## Zr4Co2FeNiIn2 (Amm2)
LDA results
remark: doubtful: it includes the strain energy of another functional's geometry
formation energy: -0.4 eV atom⁻¹

## B$_{12}$AsP (R3m), V$_{B}^{0}$ (site 3 of 4), 56-atom cell
r2SCAN results
net magnetic moment of the simulation cell (spin only): 1 μB
maximum site-projected spin moment: 0.156 μB

## RhCo (P6$_3$/mmc), (10-10)-oriented surface, 6.9 Å film
PBE results
total magnetic moment per atom: 1.3 μB per atom

## MgCd$_2$ZnS$_4$ (Pm), Cl$_{S}$ (next to 3 Cd and 1 Zn), 12.5% Cl
r2SCAN results
a-axis lattice constant: 6.843 Å
length of lattice vector b: 4.001 Å
length of lattice vector c: 6.943 Å
mean distance between the dopant and its 4 nearest neighbours: 2.642 Å
ΔV$_{atom}$/V$_{atom}$: 2.393 %

## cubic boron nitride, (110)-oriented surface, 3.8 Å film
RPBE results
VBM depth below vacuum: 6.1 eV

## TiSi (titanium monosilicide) (P6$_3$/mmc), (10-10)-oriented surface, 11.8 Å film
r2SCAN results
remark: doubtful: it includes the strain energy of another functional's geometry
surface energy σ: 1.5 J m⁻²

## Hf$_3$Si$_2$ (P4/mbm), (100)-oriented surface, 10.5 Å film
PBEsol results
work function Φ: 3.9 eV

## TiGeO4 (Cmmm), (010) surface, 16.3 Å film
PBE results
conduction band minimum below the vacuum level: 6.6 eV

## BaSrHfTiO$_6$ (I-4)
PBEsol results
mean atomic volume: 13 Å³/atom

## ordered Ga$_{0.4}$Al$_{0.6}$As (Imm2)
PBEsol results
a-axis lattice constant: 4.016 Å
length of lattice vector b: 20.06 Å
length of lattice vector c: 5.668 Å
density: 4.327 g cm⁻³
mean NN distance: 2.455 Å
mean Ga–neighbor distance (4 nearest neighbors): 2.455 Å

## AlIn$_3$Ga$_2$Te$_4$S$_4$ (Pm)
r2SCAN results
electronic density of states near the Fermi level (within about 0.4 eV): 0.142 states/eV per atom

## rock-salt lead monosulfide, (110)-oriented surface, 10.6 Å film
HSE06 results
theoretical lowest direct band-gap energy E$_{dir}$: 0.519 eV
experiment: bulk PbS (rocksalt, Fm-3m): smallest direct gap 0.41 eV (300 K, direct)

## NaAgO (F-43m), (110) surface, 4.0 Å film
RPBE results
theoretical bandgap: 0.7 eV

## Li$_3$GdAg$_4$ (Im-3m)
PBEsol results
remark: doubtful
electronic density of states near the Fermi level (within about 0.4 eV): 0.797 states/eV per atom

## monoclinic Cr$_3$Se$_4$ (C2/m), (110)-oriented surface, 3.5 Å film
RPBE results
total magnetic moment per atom: 1.4 μB per atom

## Fe$_3$Co$_2$Pt (P4/mmm), (110)-oriented surface, 7.8 Å film
r2SCAN results
total magnetic moment per atom: 2.2 μB per atom